First-principles data

Q: What does r2SCAN+U give for FeThI<sub>4</sub>Cl<sub>2</sub> (space group C2/m)?
A: The volume is 43.2 Å^3/atom.

Task: estimate the rev-vdW-DF2 result for YHCl<sub>2</sub> (space group P6<sub>3</sub>/mmc).
Answer: calculated monolayer E<sub>g</sub>,dir − E<sub>g</sub> 0.09 eV, isolated-layer ionization energy IE (work function if metallic) 7.50 eV, vacuum-level shift from one side of a freestanding layer to the other 0.00 eV, calculated E<sub>g</sub>(monolayer) − E<sub>g</sub>(bulk) 0.34 eV and total magnetic moment per area of an isolated single layer 0 μB per nm²